{"formula": "ordered Sn0.75Si0.25C", "sg": "P-43m, No. 215", "xc": "AM05", "remark": "doubtful: it includes the strain energy of another functional's geometry", "alloy formation enthalpy from the F-43m parent compounds SiC and SnC [meV/atom]": 62.34}